{"compound": "NH₂/NH-terminated amorphous Si₃N₄ (4.3 NH₂/nm², 4.3 NH/nm²)", "system": "reaction MoOF4 → MoOF3* + F* at a full inhibitor layer of acetylacetone (enol) (bound by Hacac + NH2* → C5H7O2* + NH3; 3.4 per nm²), less one molecule per cell,, in-plane cell area 1.16 nm²", "method": "r2SCAN+rVV10", "remark": "an unconfirmed saddle; one patch of a glass that a learned potential made; other bonds change too; the slab has a lower form", "length of the reacting F–Si bond in the transition-state structure [angstrom]": 1.68, "length of the reacting Si–N bond in the transition-state structure [angstrom]": 2.48, "length of the reacting Mo–N bond in the transition-state structure [angstrom]": 2.12}